First-principles data

| compound | space group | system | theory | remark | result |
|---|---|---|---|---|---|
| IrGa2 | Fm-3m | - | N12-SX | - | density of states within about 0.2 eV of the Fermi level 0.354 states/eV per atom; mean Fermi velocity 10.82 10⁵ m/s |
| W2NbRu2Cu | #99 | - | HSE06 hybrid DFT | - | density of states within about 0.2 eV of the Fermi level 0.731 states/eV per atom |
| Ti2WPt | #225 | lattice parameters set to Ti2WCu values | MS-B86bl | - | density of states within about 0.2 eV of the Fermi level 0.243 states/eV per atom |
| ScGeSe3 | Cmc21 | -0.5% biaxial strain in the (010) plane | r2SCAN meta-GGA | - | density of states within about 0.2 eV of the Fermi level 0.230 states/eV per atom |
| Zr4IrGa | #97 | - | r2SCAN meta-GGA | - | density of states within about 0.2 eV of the Fermi level 0.822 states/eV per atom; Drude plasma energy (mean over directions) 3.006 eV; Drude plasma energy (in the basal plane) 1.819 eV; Drude plasma energy (along c) 4.526 eV; resistivity times mean free path, ρλ (mean over directions) 18.47 10⁻¹⁶ Ω m²; resistivity times mean free path, ρλ (in the basal plane) 43.80 10⁻¹⁶ Ω m² |
| YCo | #63 | lattice parameters set to YGe values | mBEEF | - | density of states within about 0.2 eV of the Fermi level 1.076 states/eV per atom; mean Fermi velocity 2.525 10⁵ m/s; spin polarisation near the Fermi level -42.11 %; largest spin moment on one atom 1.481 μB |
| Pd7Ga | #225 | lattice parameters set to Pd7Sn values | HSE06 hybrid DFT | - | density of states within about 0.2 eV of the Fermi level 1.002 states/eV per atom |
| AgTaPt2 | #25 | - | optB88-vdW | - | density of states within about 0.2 eV of the Fermi level 0.575 states/eV per atom; mean Fermi velocity 5.256 10⁵ m/s |
| LuZrGe | P4/nmm | - | HSE06 hybrid DFT | - | density of states within about 0.2 eV of the Fermi level 0.400 states/eV per atom |
| MgTi5 | #187 | at p = 15 GPa | r2SCAN meta-GGA | - | density of states within about 0.2 eV of the Fermi level 0.799 states/eV per atom |
| TiNbNi | #107 | - | HSE06 hybrid DFT | - | density of states within about 0.2 eV of the Fermi level 0.403 states/eV per atom; mean Fermi velocity 4.465 10⁵ m/s |
| PbSi2CGe2 | #156 | +3% (11-20) biaxial strain | r2SCAN meta-GGA | - | density of states within about 0.2 eV of the Fermi level 0.063 states/eV per atom; energy relative to the unstrained cell 20.39 meV/atom; mean in-plane stress, positive in tension 5.058 GPa |
| Ru5Ge | #164 | lattice parameters set to Fe5Ge values | WC | - | density of states within about 0.2 eV of the Fermi level 0.965 states/eV per atom |
| TiMoS4 | #160 | - | r2SCAN+rVV10 | - | density of states within about 0.2 eV of the Fermi level 0.287 states/eV per atom |
| Ti2AlN | #166 | - | DFT (PBEsol) | - | density of states within about 0.2 eV of the Fermi level 0.455 states/eV per atom; mean Fermi velocity 3.262 10⁵ m/s; Drude plasma energy (mean over directions) 3.566 eV; Drude plasma energy (in the basal plane) 3.498 eV; Drude plasma energy (along c) 3.699 eV; resistivity times mean free path, ρλ (mean over directions) 15.63 10⁻¹⁶ Ω m² |
| alpha-Ti | #194 | -1% strain applied along the [0001] axis | HSE06 hybrid DFT | - | density of states within about 0.2 eV of the Fermi level 0.564 states/eV per atom; mean Fermi velocity 4.295 10⁵ m/s; energy relative to the unstrained cell 1.029 meV/atom; uniaxial stress, positive in tension -1.739 GPa |
| ScAgZnAl | #216 | - | DFT-LDA | - | density of states within about 0.2 eV of the Fermi level 0.297 states/eV per atom; mean Fermi velocity 7.929 10⁵ m/s |
| SbSO | #139 | - | WC | - | density of states within about 0.2 eV of the Fermi level 0.103 states/eV per atom |
| SrRuNiSi2 | #119 | - | HSE06 hybrid DFT | - | density of states within about 0.2 eV of the Fermi level 0.238 states/eV per atom |
| AgGeSeS2 | #12 | - | v2-sregTM | - | density of states within about 0.2 eV of the Fermi level 0.605 states/eV per atom |
| Pt3Pd3Ge2Si | #174 | - | DFT (PBEsol) | - | density of states within about 0.2 eV of the Fermi level 0.193 states/eV per atom; shear modulus (Hill average) 48.33 GPa; Young's modulus (Hill average) 134.2 GPa; elastic constant C11 265.9 GPa; elastic constant C12 184.3 GPa; elastic constant C13 182.0 GPa |
| CsCl-type CoSi | #221 | -2.25% (001) biaxial strain | DFT-LDA | - | density of states within about 0.2 eV of the Fermi level 0.758 states/eV per atom; mean Fermi velocity 3.191 10⁵ m/s; spin polarisation near the Fermi level -19.98 %; largest spin moment on one atom 0.324 μB; energy relative to the unstrained cell -2.603 meV/atom; mean in-plane stress, positive in tension 0.491 GPa |
| LiSi2Sb3 | #44 | - | optB86b-vdW | - | density of states within about 0.2 eV of the Fermi level 0.145 states/eV per atom |
| BaAsF | #63 | -2% (001) biaxial strain | DFT (PBEsol) | doubtful | density of states within about 0.2 eV of the Fermi level 0.156 states/eV per atom |